First-principles data

compound, symmetry, system, theory, remark, result
amorphous indium gallium oxide with an atomic In:Ga ratio of 1:1, -, "O atom (bonded to 1 In and 2 Ga; 2.96 Å from the defect) at an O vacancy with one H 2.5 Å away (charge -1; as H on metal; the missing O was bonded to 3 In; the metals nearest to the vacant site are In at 1.6 Å, In at 1.9 Å, In at 2.2 Å, Ga at 3.2 Å and In at 3.5 Å)", DFT-r2SCAN, "not checked against measurements; a learned potential made the glass; metals trap two of the electrons, and in HSE06 such forms are almost never as stable as charge +1; without the cell's charged background, about 0.2 eV higher per unit of positive charge; with the core hole its sign may differ", "O 1s binding energy shift without final-state effects, relative to the O average in the defect-free film -0.08 eV; initial-state O 1s core-level binding energy shift relative to the same atom in the defect-free structure 0.03 eV"
C, Fd-3m, "S on C's site next to a vacancy of C, charge -1, spin 1/2, about D3d symmetry, nucleus: C with 4 C at 1.54 to 1.56 Å, 4.42 Å from the atom with the most spin, mean of 6 alike", DD-PBE0 on HSE06 geometries, -, isotropic HFCC for ¹³C 7.47 MHz; axial component b of the carbon-13 hyperfine tensor (A∥ = a + 2b) 1.07 MHz; N↑ − N↓ in the atom's Voronoi cell 0.009 electrons
rock-salt MgO with 1 Nb in place of Mg and 3 Li in place of Mg in a 16 f.u. cell, -, "lowest-energy ordering among those sampled, stress-free cell, SG Fmm2", DFT-PBEsol, not checked against measurements, "lowest optical phonon frequency ω(Γ) for the 32-atom cell with no LO-TO correction 164 cm-1; maximum optical phonon frequency at Γ (32-atom cell, LO–TO splitting neglected) 714 cm-1"
bare Ta(110), -, "ordered monolayer of the carboxylic acid C13H26O2 (R-COOH → RCOO* + ½ H2, R = dodecyl), 4.35 molecules per nm², 1 per cell", rev-vdW-DF2, "this kind of calculation missed its lab check; such tilts were far too large; a carboxylate has bent over, and binds through its carbon too", angle between the chain axis and the surface normal 38 °
hydroxylated wurtzite ZnO(0001) (5.6 bridging OH/nm²), -, "surface Zn atom (bonded to 3 O, and to N of the adsorbate; 1.3 Å below the adsorbate-free surface's top heavy atom) beside intact adsorbed HNMe2, surface concentration Γ = 0.92 nm⁻²", HSE06 ΔSCF on r2SCAN+rVV10 geometries, the slab has an unscreened polarization field; the slab's own field lowers the top's lines by roughly 0.2 eV against the substrate's; a bond of the surface opens, Zn 2p3/2 relative binding energy (substrate line set to zero) 0.27 eV
surface reaction H2(ads) + F(ads) → HF(ads) + H(ads) on Mo(321) bearing 10.8 preadsorbed F per nm², -, surface cell area 1.11 nm², r2SCAN+rVV10//rev-vdW-DF2, the same calculation in rev-vdW-DF2 missed its lab check on clean surfaces' barriers; it binds differently on the clean surface, "transition-state destabilisation relative to the clean surface, both energies referenced to the gas (positive = less stable) 1.16 eV"
near-interface H interstitial at coherently strained In0.5Ga0.5As on InP(001), -, "3.1 Å into the In0.5Ga0.5As from interface 1, bonded to 1 As at charge +1, bonded to 1 Ga at charge -1, Fermi level at the VBM of In0.5Ga0.5As, against H2 molecules", DFT-HSE06, one site in one model; not checked against measurements, E_form(q = +1) 0.61 eV; E_form(q = 0) 1.71 eV
amorphous In-Ga-Zn oxide (In:Ga:Zn = 2:3:1), -, "O atom (neighbours Ga at 1.95 Å (which has 5 O), In at 2.18 Å (6 O), In at 2.18 Å (6 O), In at 2.32 Å (5 O)), defect-free, quenched sample 4, 1 eV broadening, energy scale calibrated to ZnO's measured peak", LAK with a full core hole on r2SCAN geometries, not checked against measurements; a learned potential made the glass, O K-edge σ_abs at peak 1 of 3 0.89 Mb; oxygen K-edge photoabsorption cross section at peak 2 of 3 0.89 Mb; O K-edge absorption cross section at the 3rd of 3 peaks 0.35 Mb
bixbyite diindium trioxide, Ia-3, "Mg_{In}-Zn_{In} associate, charge -1, spin 1/2, on the In site with 6 O at a mean 2.18 Å and the In site with 6 O at a mean 2.19 Å, about C1 symmetry, nucleus: In with 6 O at 2.14 to 2.26 Å, 2.26 Å from the atom with the most spin", r2SCAN on HSE06 geometries, this charge is never the stable one; the isotropic part lacks core polarization, isotropic hyperfine coupling constant a_iso for ¹¹⁵In -57.9 MHz; axial hyperfine parameter b for indium-115 (with A∥ = a + 2b) -2.57 MHz
Rh(MeCp) adsorbed on Rh(100), -, -, RPBE//rev-vdW-DF2, "the same calculation in rev-vdW-DF2 missed its lab check; a ligand is bound by another atom than usual; an adsorbate's ring lies on the surface, and has nearly left its metal", "ΔE_f (vs. Rh(s), CH4(g), H2(g)) 6.87 eV"
antiferrodistortive strontium titanium trioxide, -, "Zn_{Ti}, charge -1, spin 1/2, about C1 symmetry, nucleus: Sr with 12 O at 2.51 to 2.97 Å, 2.51 Å from the atom with the most spin", DFT-HSE06, this charge is never the stable one; some of the distortion may be the host's own, ⁸⁷Sr QCC (eQV_zz/h) -21.3 MHz; asymmetry parameter η 0.40; N↑ − N↓ in the atom's Voronoi cell -0.004 electrons; integrated s spin density inside the atomic PAW sphere -0.003 electrons; atomic d spin population ρ_d (PAW sphere) -0.003 electrons
fluorinated α-Al2O3(0001) with 5.1 terminal F and 5.1 bridging F per nm², -, "recoil ejection of AlF from the surface, outward-normal kick to the whole AlF group incl. shared ligands, 5 Al-O and 2 F-Al bonds to the surface, Al 3.24 Å below the highest atom, 1.37 nm² cell, 0 K", r2SCAN molecular dynamics, not checked against measurements; it probably has to squeeze past another atom; the threshold for a recoil of one of its atoms alone could be quite different, recoil energy threshold for removal of Al as AlF2 32.6 eV